Simulation summary

| Compound | Space group | System | Theory | Remark | Result |
|---|---|---|---|---|---|
| monoclinic HgBeS2 | #8 | - | DD-RSH-CAM | - | theoretical minimum direct band gap 2.479 eV |
| In3GaSbPAs2 | Cm | - | DFT-LDA | doubtful: it includes the strain energy of another functional's geometry | E_f -0.15 eV/atom |
| trigonal La3As2Sb | #164 | - | HSE06 hybrid DFT | - | electronic density of states near the Fermi level (within about 0.2 eV) 0.063 states/eV per atom; Hill-averaged shear modulus GH 40.41 GPa; E_Hill 100.3 GPa; stiffness matrix element C11 114.3 GPa; stiffness matrix element C12 33.35 GPa; stiffness matrix element C13 45.61 GPa |
| rhombohedral InGaSSe | #160 | - | r2SCAN+D4 | - | E_f -0.69 eV/atom |
| trigonal InGaNBi | #156 | - | DFT (PBEsol) | - | E_f 0.16 eV/atom |
| K4Na2AsP | P-6m2 | - | r2SCAN+rVV10 | - | volume 30.7 Å³/atom |
| SeOF2 | P1 | at 3 GPa | HSE06+D3(BJ) | without LO-TO splitting | highest-frequency Γ mode without LO–TO splitting 1032 cm⁻¹ |
| rhombohedral CsInCl2 | #166 | fixed CsInBr2 cell | M06-SX | - | theoretical minimum direct band gap 4.248 eV |
| L12 MnPt3 | Pm-3m | +2% biaxial strain in the (111) plane | DFT (PBEsol) | - | theoretical band gap 0.00 eV |
| cubic SrPdF6 | #225 | - | DFT (PBEsol) | without LO-TO splitting | highest-frequency Γ mode without LO–TO splitting 615 cm⁻¹ |
| orthorhombic Sc2AlN3 | #71 | -1% axial strain in the [001] direction | HLE17 | - | theoretical minimum direct band gap 2.058 eV |
| tetragonal Si4C3Ge | #121 | - | r2SCAN meta-GGA | without LO-TO splitting | highest-frequency Γ mode without LO–TO splitting 733 cm⁻¹ |
| orthorhombic Al2PNbO8 | #65 | - | DFT (PBEsol) | - | harmonic average of the effective mass of holes over crystal directions 1.845 m_0; Hill-averaged shear modulus GH 142.0 GPa; E_Hill 354.6 GPa; Poisson's ratio from the Hill-averaged bulk and shear moduli 0.249; longitudinal wave velocity of the polycrystalline aggregate 9.578 km s⁻¹ |
| tetragonal TiTa3 | #123 | - | DFT (PBEsol) | without LO-TO splitting | highest-frequency Γ mode without LO–TO splitting 220 cm⁻¹ |
| orthorhombic Hg2ZnSeTe2 | #44 | -1.2% axial strain in the [100] direction | r2SCAN meta-GGA | without LO-TO splitting | highest-frequency Γ mode without LO–TO splitting 179 cm⁻¹ |
| trigonal CdIr2Sn2 | #164 | +3% equibiaxial strain in (0001) | r2SCAN meta-GGA | - | electronic density of states near the Fermi level (within about 0.2 eV) 0.478 states/eV per atom; mean in-plane normal stress in the tension-positive convention 5.134 GPa |